Computed values

crystal & system & functional & remark & result \\
\hline
reaction Al(CH3CH(CH2)CH3)2(EtCp)* → Al(CH3CH(CH2)CH3)2* + (EtCp)* on Al/Co-terminated CoAl(110) & - & rev-vdW-DF2 & - & Al-C bond length in the transition state (breaking bond) 2.66 Å; absolute value of the transition-state imaginary frequency, frozen slab 45 cm⁻¹; q_Bader(ads) at the TS -0.67 e; ZPE difference between transition state and initial state 0.03 eV \\
*Al(CH3)2ClI → *Al(CH3)ClI + *CH3 on the Al-terminated (110) facet of Al3Ta & - & rev-vdW-DF2 & the barrier may be too low, as DFT didn't follow the whole path & Al-C bond length in the transition state (breaking bond) 2.66 Å; absolute value of the transition-state imaginary frequency, frozen slab 25 cm⁻¹; q_Bader(ads) at the TS -1.39 e; ZPE difference between transition state and initial state 0.00 eV \\
the reaction Al(C2H5)3* → Al(C2H5)2* + C2H5* on Al-terminated RuAl(100) precovered with 1.9 tmm per nm² & 1.07 nm² cell, tmm: trimethylenemethane & rev-vdW-DF2 & the barrier may be too high, as the path starts above the reactants' lowest state & Al-C bond length in the transition state (breaking bond) 2.56 Å; absolute value of the transition-state imaginary frequency, frozen slab 15 cm⁻¹; q_Bader(ads) at the TS -0.70 e; ZPE difference between transition state and initial state -0.03 eV \\
reaction Al(C2H5)* → Al* + C2H5* on Al-terminated γ-TiAl(110) & - & rev-vdW-DF2 & - & Al-C bond length in the transition state (breaking bond) 2.77 Å; absolute value of the transition-state imaginary frequency, frozen slab 97 cm⁻¹; q_Bader(ads) at the TS -0.92 e; ZPE difference between transition state and initial state -0.05 eV \\
reaction Al(C2H5)2(Cp)* → Al(C2H5)(Cp)* + C2H5* on Al-terminated Al3Ti(110) & - & rev-vdW-DF2 & the barrier may be far too high, as the path may not begin at the reactant's lowest pose; the saddle is mainly another motion than the bond's breaking & Al-C bond length in the transition state (breaking bond) 2.06 Å; absolute value of the transition-state imaginary frequency, frozen slab 62 cm⁻¹; q_Bader(ads) at the TS -0.25 e; ZPE difference between transition state and initial state -0.02 eV \\
elementary step Al(CH3)3* → Al(CH3)2* + CH3* on Rh(111) at an Cl precoverage of 6.0 nm⁻² & surface cell area 1.01 nm² & rev-vdW-DF2 & the layer rearranges into a higher form than its reference, and a lower one may exist & Al-C bond length in the transition state (breaking bond) 2.43 Å; absolute value of the transition-state imaginary frequency, frozen slab 77 cm⁻¹; q_Bader(ads) at the TS 0.89 e; ZPE difference between transition state and initial state 0.00 eV \\
the reaction Al(CH3)3* → Al(CH3)2* + CH3* on Al-terminated θ-CuAl2(001) precovered with 4.1 CH3 per nm² & 1.46 nm² cell & rev-vdW-DF2 & the saddle has no imaginary mode on a rigid slab; the surface itself rearranges & Al-C bond length in the transition state (breaking bond) 2.25 Å; q_Bader(ads) at the TS -0.30 e; ZPE difference between transition state and initial state 0.01 eV \\
formation of Al(C2H5)2* and C2H5* from Al(C2H5)3* on the Al/Sc-terminated (111) facet of Al3Sc already carrying 10.3 Sc adatoms per nm² & surface cell area 1.16 nm² & rev-vdW-DF2 & the saddle has no imaginary mode on a rigid slab; the surface itself rearranges; the program warned about an electronic state & Al-C bond length in the transition state (breaking bond) 3.51 Å; ZPE difference between transition state and initial state -0.04 eV \\
the reaction AlH2(CH2CHCH2)* → AlH2* + CH2CHCH2* on Al/Ni-terminated NiAl(110) & - & rev-vdW-DF2 & - & Al-C bond length in the transition state (breaking bond) 3.18 Å; absolute value of the transition-state imaginary frequency, frozen slab 57 cm⁻¹; q_Bader(ads) at the TS -0.25 e; ZPE difference between transition state and initial state -0.07 eV \\
scission of surface-bound Al(CH2CHCH2)(C2H5) into surface-bound Al(C2H5) and CH2CHCH2 on the Al/Rh termination of RhAl(110) & - & rev-vdW-DF2 & - & Al-C bond length in the transition state (breaking bond) 2.90 Å; absolute value of the transition-state imaginary frequency, frozen slab 83 cm⁻¹; q_Bader(ads) at the TS 0.37 e; ZPE difference between transition state and initial state -0.05 eV \\
the reaction Al(CH3)F2* → AlF2* + CH3* on Mo(321) & - & rev-vdW-DF2 & - & Al-C bond length in the transition state (breaking bond) 2.35 Å; absolute value of the transition-state imaginary frequency, frozen slab 126 cm⁻¹; q_Bader(ads) at the TS -0.45 e; ZPE difference between transition state and initial state -0.04 eV \\
surface reaction Al(CH3CH(CH2)CH3)3Cl(ads) → Al(CH3CH(CH2)CH3)2Cl(ads) + CH3CH(CH2)CH3(ads) on IrAl(110) with mixed Al/Ir termination & - & rev-vdW-DF2 & the path may not begin at the reactant's pose; DFT didn't follow the whole path & Al-C bond length in the transition state (breaking bond) 2.17 Å; absolute value of the transition-state imaginary frequency, frozen slab 308 cm⁻¹; q_Bader(ads) at the TS -0.38 e; ZPE difference between transition state and initial state -0.08 eV \\